Calculated properties

Nd₂Te₃O₁₂ [P3̄m1, No. 164]; r2SCAN (remark: 4f moments left out); net spin moment: 0.00 μ_B/atom